Calculated properties

non-crystalline In-Zn oxide of metal composition In:Zn = 2:1, O atom (neighbours In at 2.05 Å (which has 5 O), In at 2.13 Å (4 O), In at 2.19 Å (5 O); 3.24 Å from the defect) at an O vacancy (charge 0; the missing O was bonded to 3 In and 1 Zn; nearest metals In at 2.0 Å, In at 2.1 Å, In at 2.5 Å, Zn at 2.8 Å and In at 3.0 Å) by HSE06 ΔSCF on r2SCAN geometries (remark: not checked against measurements; a learned potential made the glass; it may ionize in a larger cell) => O 1s binding energy relative to the average for oxygen in the defect-free film -0.54 eV
neutral hydrolysis of the W–N bond of WO2(OH)-NHWO2OH (a model cluster for the oxidized tungsten nitride surface) in water, pure-water hydrolysis, 3 explicit water molecules added by ωB97M-V/C-PCM//B3LYP-D4 (remark: this method missed its lab check; the change with temperature is unreliable; the metal has fewer neighbors than in many solids, so may react far more easily than its film; the metal may hold too few waters; ωB97M-V's barriers on metals are below measured ones; forms with a further bridge, which can be much lower, were left out) => log10 of the Eyring rate constant per bond (s⁻¹) in pure water at 80 °C 8.0, log10 of the Eyring rate constant per bond (s⁻¹) in pure water at 160 °C 8.9
ferroelectric orthorhombic hafnium oxide, tantalum-on-hafnium substitution, charge -1, spin 1, about C1 symmetry, nucleus: Ta with 7 O at 2.12 to 2.31 Å, part of the defect and with the most spin by HSE06 (remark: the electron may be partly the host's own) => Voronoi spin population of the atom 1.336 electrons, s-projected spin magnetization within the atom's PAW sphere 0.130 electrons, p contribution to the site's PAW-sphere spin magnetisation 0.002 electrons, integrated d spin density inside the atomic PAW sphere 1.287 electrons, f-electron spin density integrated over the atomic PAW sphere 0.002 electrons
HfZrO4 (HZO) (Pc, #7), manganese-on-hafnium substitution, polar orthorhombic phase, Hf and Zr in alternate (001) planes, charge 0, spin 3/2, about C1 symmetry, nucleus: Mn with 6 O at 1.85 to 2.06 Å, part of the defect and with the most spin by r2SCAN on HSE06 geometries (remark: transition-metal guests' couplings missed their lab check; the orbital term is left out, and may be large) => isotropic part of the manganese-55 hyperfine interaction -109 MHz, A_aniso(⁵⁵Mn) (A∥ = A_iso + 2A_aniso) 5.67 MHz
gaseous P2, name: diphosphorus by G0W0@ωB97X-D3(BJ)//ωB97X-D3(BJ) => ionisation energy of occupied level 1, counted from the highest, degenerate levels grouped 10.5 eV, ionisation energy of occupied level 2, counted from the highest, degenerate levels grouped 10.8 eV, ionisation energy of occupied level 3, counted from the highest, degenerate levels grouped 15.3 eV
one H atom on freestanding h-BN monolayer with a V_B defect having its 3 rim sites occupied by substitutional O by HSE06-D3(BJ) on r2SCAN+rVV10 geometries (remark: barely checked against measurements) => E(host) + E(free atom) − E(host + atom) at the lowest-energy site 0.03 eV, deepest-site energy referenced to half the gas-phase H2 energy, negative if favorable 2.23 eV, energy of the most stable site referenced to the pristine-sheet adatom 0.00 eV
Si(100)-(2×1), with one H on each dimer atom, after adding 5.1 HCl per nm², one impact of a neutral 25 eV Ar atom, normal incidence, aimed 0.1 Å from the highest Si atom, on a line passing 1.65 Å from an Cl 1.1 Å above the top and 0.10 Å from an Si at the top, slab at 0 K by r2SCAN molecular dynamics (remark: one trajectory, not a mean) => Ar projectile depth at deepest penetration (from the topmost host atom, positive downward) -1.34 Å, smallest projectile–Cl internuclear distance during the collision 2.05 Å, smallest projectile–Si internuclear distance during the collision 1.62 Å, energy of the most energetic Si recoil in the target 4.26 eV, energy of the most energetic H recoil in the target 0.57 eV, energy of the most energetic Cl recoil in the target 4.80 eV
Al(CH3)3* + CoCl2* → Al(CH3)3Cl* + CoCl* on Co(0001) by harmonic transition-state theory on optB88-vdW//rev-vdW-DF2 (remark: the same calculation in rev-vdW-DF2 missed its lab check on barriers; a bond is so stretched that an adsorbate may be little more than its pieces; only an estimate, as no saddle converged; a reactant or product has no intact minimum) => log10 of the reverse rate constant in s⁻¹ at 300 °C, per site at unit coverages -2.5